Computed values

We ran rVV10 on a 2D sheet of SiSbTe₃ in R-3 (layer count 2) and found that its cleavage energy E<sub>cl</sub> is 0.4 J m⁻².
We ran r²SCAN+D3(BJ) on a sheet of ScBiTe<sub>3</sub> in R3m (1-layer slab) and found that its cleavage energy E<sub>cl</sub> is 0.4 J m⁻².
We ran r²SCAN+D3(BJ) on a sheet of NbSeSI<sub>2</sub> in P-1 (2-layer) and found that its cleavage energy E<sub>cl</sub> is 0.3 J m⁻².
When a sheet of TlHCl<sub>2</sub> in P2<sub>1</sub>/m (3-layer) is calculated with r²SCAN+rVV10, the cleavage energy E<sub>cl</sub> is 0.2 J m⁻².
We ran rVV10 on a sheet of MgGe2I6 in C2/m (1 layer) and found that its cleavage energy E<sub>cl</sub> is 0.3 J m⁻².
When a sheet of CdI2-type SiS2 in P-3m1 (1 layer) is calculated with r²SCAN+rVV10, the cleavage energy E<sub>cl</sub> is 0.3 J m⁻².
When a sheet of InBi<sub>3</sub>Sb<sub>2</sub>Te<sub>9</sub> in Cm (2-layer) is calculated with r²SCAN+D3(BJ), the cleavage energy E<sub>cl</sub> is 0.3 J m⁻².
We ran rVV10 on a sheet of AlPSe<sub>3</sub> in R3 (4-layer) and found that its cleavage energy E<sub>cl</sub> is 0.4 J m⁻².
When a sheet of Hf3S2Se2Te2 in C2 (2 layers) is calculated with r²SCAN+D3(BJ), the cleavage energy E<sub>cl</sub> is 0.3 J m⁻².
We ran rev-vdW-DF2 on a sheet of Sn<sub>3</sub>MgO<sub>4</sub> in I4mm (1-layer slab) and found that its cleavage energy E<sub>cl</sub> is 0.6 J m⁻².
We ran r²SCAN+rVV10 on a sheet of Hf2ZrTiTe8 in C2/m (2 layers) and found that its cleavage energy E<sub>cl</sub> is 0.3 J m⁻².
We ran rVV10 on a sheet of UNa<sub>2</sub>I<sub>6</sub> in R-3 (1-layer slab) (remark: doubtful: the reference from which the result counts may be unsound) and found that its cleavage energy E<sub>cl</sub> is 0.2 J m⁻².